Computed values

[PBEsol + Boltzmann transport with a constant mean free path] AgAuCd2 [#225], structure optimized with r2SCAN (remark: the same calculation in r2SCAN missed its lab check; the lattice has imaginary phonons at 295 K in one or more functionals): Hall carrier concentration n_H at 295 K (from the magnitude of the mean R_H) = 11.4 ×10²² cm⁻³, Hall mobility per nm of mean free path at 295 K = 0.571 cm²/Vs
[r²SCAN + Boltzmann transport with a constant mean free path] LuCu2 [#74], r2SCAN-relaxed structure, a < b < c (remark: this method missed its lab check; the bands' parts of the mean Hall coefficient nearly cancel, so unequal scattering could change even its sign): Hall carrier concentration n_H at 295 K (from the magnitude of the mean R_H) = 13.0 ×10²² cm⁻³, Hall mobility per nm of mean free path at 295 K = 0.411 cm²/Vs
[r²SCAN with spin–orbit coupling + Boltzmann transport with a constant mean free path] Zr3Ga5 [#63], r²SCAN meta-GGA geometry, axes labelled c, a, b from longest to shortest (remark: the same calculation in r2SCAN missed its lab check): Hall carrier concentration n_H at 295 K (from the magnitude of the mean R_H) = 0.992 ×10²² cm⁻³, Hall mobility per nm of mean free path at 295 K = 2.71 cm²/Vs
[HSE06 + Boltzmann transport with a constant mean free path] LaCoSi3 [#107], structure optimized with r2SCAN (remark: the same calculation in r2SCAN missed its lab check): Hall carrier concentration n_H at 295 K (from the magnitude of the mean R_H) = 24.7 ×10²² cm⁻³, Hall mobility per nm of mean free path at 295 K = 0.144 cm²/Vs
[HSE06 + Boltzmann transport with a constant mean free path] NiBi2 [#12], relaxed using the r2SCAN functional, b the shortest axis and a the longest (remark: the same calculation in r2SCAN missed its lab check; the mean Hall coefficient's sign depends on the scattering that is assumed): Hall carrier concentration n_H at 295 K (from the magnitude of the mean R_H) = 3.73 ×10²² cm⁻³, Hall mobility per nm of mean free path at 295 K = 0.979 cm²/Vs
[LAK + Boltzmann transport with a constant mean free path] LiMgPdSb [#216], structure optimized with r2SCAN (remark: the same calculation in r2SCAN missed its lab check; the lattice has imaginary phonons at 295 K in one or more functionals): Hall carrier concentration n_H at 295 K (from the magnitude of the mean R_H) = 0.983 ×10²² cm⁻³, Hall mobility per nm of mean free path at 295 K = 1.11 cm²/Vs
[PBEsol + Boltzmann transport with a constant mean free path] ZrRhGe [Pnma], r2SCAN structure, axes b < a < c (remark: the same calculation in r2SCAN missed its lab check): Hall carrier concentration n_H at 295 K (from the magnitude of the mean R_H) = 6.78 ×10²² cm⁻³, Hall mobility per nm of mean free path at 295 K = 0.547 cm²/Vs
[r²SCAN with spin–orbit coupling + Boltzmann transport with a constant mean free path] LaPt2B [#180], structure optimized with r2SCAN (remark: the same calculation in r2SCAN missed its lab check): Hall carrier concentration n_H at 295 K (from the magnitude of the mean R_H) = 1.13 ×10²² cm⁻³, Hall mobility per nm of mean free path at 295 K = 1.65 cm²/Vs
[HSE06 + Boltzmann transport with a constant mean free path] YGe3 [Cmcm], r2SCAN structure, axes c < a < b (remark: the same calculation in r2SCAN missed its lab check; so anisotropic that a polycrystal's value can lie far from the mean): Hall carrier concentration n_H at 295 K (from the magnitude of the mean R_H) = 17.7 ×10²² cm⁻³, Hall mobility per nm of mean free path at 295 K = 0.217 cm²/Vs
[PBEsol + Boltzmann transport with a constant mean free path] NaBa2O [#67], at the r2SCAN equilibrium geometry, lattice constants ordered a < c < b (remark: the same calculation in r2SCAN missed its lab check; without dispersion, so weakly bound layers or chains may lie too far apart): Hall carrier concentration n_H at 295 K (from the magnitude of the mean R_H) = 2.45 ×10²² cm⁻³, Hall mobility per nm of mean free path at 295 K = 0.639 cm²/Vs
[LAK + Boltzmann transport with a constant mean free path] LaNi2B2C [I4/mmm], r2SCAN structure (remark: the same calculation in r2SCAN missed its lab check): Hall carrier concentration n_H at 295 K (from the magnitude of the mean R_H) = 8.10 ×10²² cm⁻³, Hall mobility per nm of mean free path at 295 K = 0.616 cm²/Vs
[PBEsol + Boltzmann transport with a constant mean free path] LaAu2 [#191], structure optimized with r2SCAN (remark: the same calculation in r2SCAN missed its lab check; the lattice has imaginary phonons at 295 K in one or more functionals): Hall carrier concentration n_H at 295 K (from the magnitude of the mean R_H) = 7.27 ×10²² cm⁻³, Hall mobility per nm of mean free path at 295 K = 0.704 cm²/Vs
[r²SCAN with spin–orbit coupling + Boltzmann transport with a constant mean free path] AuCu3-type ScPd3, structure optimized with r2SCAN (remark: the same calculation in r2SCAN missed its lab check): Hall carrier concentration n_H at 295 K (from the magnitude of the mean R_H) = 2.38 ×10²² cm⁻³, Hall mobility per nm of mean free path at 295 K = 2.16 cm²/Vs
[PBEsol + Boltzmann transport with a constant mean free path] La2Zn3Ge6 [#63], DFT-r2SCAN optimised structure, c_0 < a_0 < b_0 (remark: the same calculation in r2SCAN missed its lab check; so anisotropic that a polycrystal's value can lie far from the mean): Hall carrier concentration n_H at 295 K (from the magnitude of the mean R_H) = 0.609 ×10²² cm⁻³, Hall mobility per nm of mean free path at 295 K = 3.19 cm²/Vs
[LAK + Boltzmann transport with a constant mean free path] NbReSi [#189], structure optimized with r2SCAN (remark: the same calculation in r2SCAN missed its lab check; so anisotropic that a polycrystal's value can lie far from the mean): Hall carrier concentration n_H at 295 K (from the magnitude of the mean R_H) = 3.46 ×10²² cm⁻³, Hall mobility per nm of mean free path at 295 K = 0.962 cm²/Vs
[PBEsol + Boltzmann transport with a constant mean free path] Ag2ScAl [#225], structure optimized with r2SCAN (remark: the same calculation in r2SCAN missed its lab check): Hall carrier concentration n_H at 295 K (from the magnitude of the mean R_H) = 2.19 ×10²² cm⁻³, Hall mobility per nm of mean free path at 295 K = 2.08 cm²/Vs